Simulation summary

At the GGA-PBEsol level, VGeP (space group I4mm) (remark: without LO-TO splitting) shows a maximum zone-center phonon frequency (no LO-TO splitting) of 325 1/cm.

At the r2SCAN meta-GGA level, ScBiO3 (space group Cc) (+1.5% biaxial strain in the (001) plane) shows a minimum optical phonon frequency ω_min at the Γ point (imaginary modes negative) of 49.13 1/cm.

At the GGA-PBEsol level, Li2Al2SeTe3 (space group C2) shows an aggregate shear-wave velocity V_S of 1.852 km/s and a Θ_D (elastic) of 203.9 K.

According to PET-OMat-S (machine-learned potential), LaRuNi (space group Imma, #74) (remark: without LO-TO splitting) has a maximum zone-center phonon frequency (no LO-TO splitting) of 225 1/cm.

At the DFT-LDA level, MoSSe (space group P2₁/m, #11) (cell parameters taken from ZrSSe) shows an electronic DOS in a window of about ±0.2 eV centered on the Fermi energy of 0.935 states/eV per atom.

According to PET-MAD-S 1.6 (machine-learned potential), Ga₅AlP₄As₂ (space group P3m1, #156) (remark: without LO-TO splitting) has a maximum zone-center phonon frequency (no LO-TO splitting) of 467 1/cm.

At the LDA+SOC level, In₂AuAg (space group Fm3̄m, #225) (cell parameters taken from Mg₂AuAg) shows an electronic DOS in a window of about ±0.2 eV centered on the Fermi energy of 0.435 states/eV per atom.

According to r2SCAN meta-GGA, CaMg₃C₄N₈ (space group R3̄m, #166) has a density of 2.429 g/cm^3, a mean distance to the closest neighbouring atom of 1.483 Å, a lattice constant a of 6.734 Å, a c lattice constant of 14.26 Å, an avg. distance from Mg to its 6 NNs of 2.223 Å and an avg. distance from Ca to its 6 NNs of 2.384 Å.

At the TPSS level, SiGe (space group P3̄m1, #164) shows a computed lowest direct band-gap energy E_dir of 0.207 eV.

At the GGA-PBEsol level, SrFe₂PAs (space group I4mm, #107) (remark: without LO-TO splitting) shows a maximum zone-center phonon frequency (no LO-TO splitting) of 422 1/cm.

According to DD-RSH-CAM, InGaS2Se (space group Cm) (+2.25% biaxial strain in the (001) plane, other dimensions held) has a computed lowest direct band-gap energy E_dir of 1.940 eV.

According to HSE06 hybrid DFT, LaRuRh₂B (space group P4/mmm, #123) (cell parameters taken from ScRuRh₂B) has a computed energy gap of 0.00 eV.

At the GGA-PBEsol level, NbNi₅ (space group Cmmm, #65) shows an enthalpy of formation of -0.21 eV per atom.

At the DFT-LDA level, Ga3AlP2As2 (space group Pmm2) (remark: doubtful: it includes the strain energy of another functional's geometry) shows an enthalpy of formation of -0.39 eV per atom.

At the PET-OMat-S (machine-learned potential) level, NbW₂AlN₄ (space group P3m1, #156) (remark: doubtful: the cell is unstable against strain in DFT) shows a compression modulus of 237 GPa.

According to HISS, Ti2AgAl3 (space group Cmmm) (remark: without LO-TO splitting) has a maximum zone-center phonon frequency (no LO-TO splitting) of 350 1/cm.